When MgGeO3 (R3) ((0001) plane strained biaxially by -2.4%) is calculated with PBEsol (remark: doubtful), the mh* (harmonic average over directions) is 2.134 m_e.
We ran GFN1-xTB (tight binding) on Nb8Pb (I4/mmm) and found that its G_VRH is 36.62 GPa, its Hill-averaged Young's modulus is 96.48 GPa, its C11 is 118.5 GPa, its C12 is 74.48 GPa, its C13 is 69.61 GPa and its C33 is 128.7 GPa.
We ran r²SCAN on KAuCdSe2 (P2/c) and found that its formation energy is -0.81 eV atom⁻¹.
We ran SevenNet-0 (machine-learned potential) on TaV3Ir2Co4 (Cmmm) and found that its maximum phonon frequency at Γ (simulation cell) is 294.7 cm⁻¹.